Calculated properties

compound & space group & system & functional & result \\
\hline
Ag2GeS3 & Cmc21 & Ag 3d5/2 core level & HSE06 hybrid DFT & BE relative to the VBM 364.93 eV \\
stannite Cu2MnSnS4 & I-42m & Sn 3d5/2 core level & HSE06 hybrid DFT & BE relative to the VBM 483.27 eV \\
orthorhombic perovskite calcium zirconate & - & O 1s core level, reference: IrO2, in space group 136 & r2SCAN meta-GGA & BE relative to the VBM 527.38 eV; core-level shift -2.62 eV; initial-state BE shift -4.18 eV; final-state part of the XPS binding energy shift 1.56 eV \\
thoreaulite (SnTa$_{2}$O$_{6}$) & - & O 1s core level, reference: IrO2, in space group 136 & r2SCAN meta-GGA & BE relative to the VBM 529.31 eV; core-level shift -0.69 eV; initial-state BE shift -1.99 eV; final-state part of the XPS binding energy shift 1.29 eV \\
chalcopyrite ZnSnP2 & I-42d & Sn 3d5/2 core level & HSE06 hybrid DFT & BE relative to the VBM 482.69 eV \\
Ba$_{3}$Si$_{2}$B$_{6}$O$_{16}$ & P$\bar{1}$ & Ba 3d5/2 core level & HSE06 hybrid DFT & BE relative to the VBM 773.23 eV \\
magnesium aluminate spinel & - & O 1s core level & HSE06 hybrid DFT & BE relative to the VBM 526.84 eV \\
NaCaVF6 & P42nm & V 2p3/2 core level & r2SCAN+U & BE relative to the VBM 515.02 eV \\
In$_{2}$WO$_{4}$ (indium tungsten oxide) & P$\bar{3}$m1 & In 3d5/2 core level & HSE06 hybrid DFT & BE relative to the VBM 441.61 eV \\
Ba$_{4}$Ta$_{2}$O$_{9}$ (barium tantalum oxide) & P6$_{3}$/m & Ba 3d5/2 core level & HSE06 hybrid DFT & BE relative to the VBM 773.35 eV \\
zinc-blende GeSi & F$\bar{4}$3m & Si 2p3/2 core level & HSE06 hybrid DFT & BE relative to the VBM 99.21 eV \\
B4C & Cm & C 1s core level & HSE06 hybrid DFT & BE relative to the VBM 281.72 eV \\